r2SCAN+DMFT at 600 K with a fixed double counting, paramagnetic run on orthorhombic PbFe5Y12 (space group Immm), double counting: fixed, bands: r2scan, kelvin: 600 finished: paramagnetic DMFT band gap = 0.0 eV, DMFT mass renormalization = 1.29, DMFT electronic specific heat coefficient per formula unit = 67.3 mJ/(mol K²), maximum persistent local magnetic moment along one axis in the paramagnetic state (DMFT) = 0.45 Bohr magnetons, maximum DMFT instantaneous local moment √⟨m_z²⟩ = 1.76 Bohr magnetons
PBEsol+DMFT at 600 K with a fixed double counting, paramagnetic run on Fe3Ga2Te6 (space group P-3m1), double counting: fixed, bands: pbesol, kelvin: 600 finished: paramagnetic DMFT band gap = 0.0 eV, maximum persistent local magnetic moment along one axis in the paramagnetic state (DMFT) = 2.98 Bohr magnetons, maximum DMFT instantaneous local moment √⟨m_z²⟩ = 3.08 Bohr magnetons